a-GaZnO (Ga:Zn = 1:2), O atom (bonded to 3 Zn; 3.69 Å from the defect) at an O vacancy (charge 0; the missing O was bonded to 2 Ga and 1 Zn; nearest metals Zn at 1.5 Å, Ga at 1.9 Å, Ga at 2.4 Å, Ga at 2.9 Å and Zn at 3.2 Å)
functional: DFT (r2SCAN)
remark: such values missed their lab check; a learned potential made the glass; includes a lasting rearrangement of the glass
¹⁷O quadrupolar coupling constant C_Q: 4.94 MHz
asymmetry η$_Q$ of the quadrupole coupling tensor: 0.17

a-InGaZnO (In:Ga:Zn = 2:3:1), 18 O atoms (those within 4 Å of the defect) at an O vacancy with one H 3.4 Å away (charge -1; as H on metal; the missing O was bonded to 2 In, 1 Ga and 1 Zn; the metals nearest to the vacant site are In at 1.5 Å, In at 1.8 Å, In at 2.6 Å, In at 2.8 Å and Ga at 3.4 Å)
functional: DFT (r2SCAN)
remark: not checked against measurements; a learned potential made the glass; metals trap two of the electrons, and in HSE06 such forms are almost never as stable as charge +1; without the cell's charged background, about 0.2 eV higher per unit of positive charge
average defect-induced change in the initial-state O 1s binding energy of the same atoms: 0.07 eV